Computed values

We ran rev-vdW-DF2 on Ir(111) with subsurface interstitial O (least strongly bound atom of the O adlayer (5.2 nm⁻², 3 per cell), lowest-energy site at a depth of 2.15 to 4.3 Å, other adatoms remaining on the surface) and found that its maximum displacement of a substrate atom due to all O atoms in the supercell is 0.50 Å and its elastic energy stored in the cell's host lattice by all its oxygen atoms is 2.43 eV.
When the transition state for diffusion of H into the Ru(0001) surface (1.7 H atoms/nm², between its most stable site on the surface and that up to 2.15 Å deep) is calculated with rev-vdW-DF2, the maximum relaxation distance of any host atom is 0.13 Å and the host-lattice strain energy is 0.28 eV.
When N at a subsurface interstitial site of Si-terminated C54-TiSi2(111) (axes a < b < c, 1.5 N atoms/nm², most stable site 2.15 to 4.3 Å deep) is calculated with rev-vdW-DF2 (remark: the clean surface is partly reconstructed), the maximum relaxation distance of any host atom is 0.38 Å and the host-lattice strain energy is 0.75 eV.
We ran rev-vdW-DF2 on atomic S on the Si-terminated tetragonal MoSi2(112) surface (1.2 S/nm², most stable site) and found that its maximum relaxation distance of any host atom is 0.34 Å and its host-lattice strain energy is 0.44 eV.
We ran rev-vdW-DF2 on the N/Rh(111) penetration TS (most weakly bound N adatom at a coverage of 5.3 atoms/nm² (3 per cell), the rest remaining adsorbed, between its most stable surface site and its most stable subsurface site within 2.15 Å of the surface) and found that its maximum displacement of a substrate atom due to all N atoms in the supercell is 1.16 Å and its elastic energy stored in the cell's host lattice by all its nitrogen atoms is 2.20 eV.
When interstitial N in the subsurface of Al-terminated θ-CuAl2(001) (1.4 N/nm², most stable site at a depth of 2.15–5 Å) is calculated with rev-vdW-DF2, the maximum relaxation distance of any host atom is 0.17 Å and the host-lattice strain energy is 0.28 eV.
When subsurface interstitial S under the Al(111) surface (2.0 S atoms/nm², most stable site up to 2.15 Å deep) is calculated with rev-vdW-DF2 (remark: a host atom moved far off its site), the maximum relaxation distance of any host atom is 1.29 Å and the host-lattice strain energy is 1.38 eV.
When the transition state for diffusion of O into the Si-terminated MnP-type RhSi(011) surface (axes b < a < c, 1.3 O atoms/nm², between its most stable site on the surface and that up to 2.15 Å deep) is calculated with rev-vdW-DF2, the maximum relaxation distance of any host atom is 0.54 Å and the host-lattice strain energy is 1.61 eV.
We ran rev-vdW-DF2 on Al/Rh-terminated RhAl(110) with H in a subsurface interstitial position (1.3 H/nm², most stable site at a depth of 2.15–4.3 Å) and found that its maximum relaxation distance of any host atom is 0.12 Å and its host-lattice strain energy is 0.28 eV.
We ran rev-vdW-DF2 on interstitial O in the subsurface of Si-terminated tetragonal WSi2(112) (least strongly bound atom of the O adlayer (9.7 nm⁻², 8 per cell), lowest-energy site at a depth of 2.15 to 4.3 Å, other adatoms remaining on the surface) (remark: the layer reconstructs the surface, and other reconstructions may be lower) and found that its maximum displacement of a substrate atom due to all O atoms in the supercell is 1.48 Å and its elastic energy stored in the cell's host lattice by all its oxygen atoms is 6.15 eV.
We ran rev-vdW-DF2 on the F/Cu(111) penetration TS (2.0 × 10¹⁴ F atoms/cm², between the preferred adsorption site and the preferred site up to 2.15 Å below the surface) and found that its maximum relaxation distance of any host atom is 1.26 Å and its host-lattice strain energy is 1.55 eV.
When Mo(111) with subsurface interstitial N (1.9 N/nm², most stable site at a depth of 2.15–4.3 Å) is calculated with rev-vdW-DF2, the maximum relaxation distance of any host atom is 0.49 Å and the host-lattice strain energy is 1.46 eV.
We ran rev-vdW-DF2 on subsurface hydrogen occupying an interstitial position in Al-terminated Al3Ta(110) (1.4 × 10¹⁴ H atoms/cm², most stable position down to a depth of 2.15 Å) and found that its maximum relaxation distance of any host atom is 0.09 Å and its host-lattice strain energy is 0.16 eV.
When atomic O on the Ru/Si-terminated CsCl-type RuSi(110) surface (4 O adatoms per cell (5.5 nm⁻²), the most weakly bound one in its preferred site while the rest remain adsorbed) is calculated with rev-vdW-DF2 (remark: the layer reconstructs the surface, and other reconstructions may be lower), the maximum displacement of a substrate atom due to all O atoms in the supercell is 1.24 Å and the elastic energy stored in the cell's host lattice by all its oxygen atoms is 3.15 eV.